HSE06+SOC gives the CdTe0.375S0.625/CdSe heterojunction (substrate: GaSb(110)) a barrier height for electrons going from CdTe0.375S0.625 to CdSe of -0.175 eV, a barrier height for holes going from CdTe0.375S0.625 to CdSe of 0.279 eV, a computed band gap of CdTe0.375S0.625 of 1.29 eV and a computed band gap of CdSe of 1.39 eV.

HSE06+SOC predicts that the Ga0.3125Al0.6875N/AlN heterojunction (substrate: AlN(10−10)) has a barrier height for electrons going from Ga0.3125Al0.6875N to AlN of 0.481 eV, a computed band gap of Ga0.3125Al0.6875N of 4.86 eV and a computed band gap of AlN of 5.64 eV.